Calculated properties

Compound & Space group & Functional & Result \\
\hline
RhCs₂O₃ & Cmcm & r²SCAN+rVV10 & average spin moment per Rh atom including induced moments 1 μB \\
GdSeAt & Pmmn & r²SCAN+rVV10 & average spin moment per Gd atom including induced moments 7 μB \\
LaFe3(BO3)4 & R32 & r²SCAN+U & average spin moment per Fe atom including induced moments 5 μB \\
Na2Cu2Si4O11·2H2O & P-1 & r²SCAN+U & average spin moment per Cu atom including induced moments 1 μB \\
GdOI & P4/nmm & r²SCAN+rVV10 & average spin moment per Gd atom including induced moments 7 μB \\
CoZnMg₆O₈ & P4/mmm & r2SCAN & average spin moment per Co atom including induced moments 2.9 μB \\
CrVHf & Imma & r2SCAN & average spin moment per Cr atom including induced moments 1.55 μB \\
RuSnCa₂O₆ & P2₁/c & r2SCAN & average spin moment per Ru atom including induced moments 2 μB \\
C₇H₅FeNO₅ & P2₁/c & r²SCAN+rVV10 & average spin moment per Fe atom including induced moments 4 μB \\
FeHf₆Si₂ & P6̄2m & r2SCAN & average spin moment per Fe atom including induced moments 2.31 μB \\
VSrKCl₆ & P3̄1c & r²SCAN+U+rVV10 & average spin moment per V atom including induced moments 2 μB \\
Sm3FeAlS7 & P63 & r2SCAN & average spin moment per Fe atom including induced moments 3.89 μB \\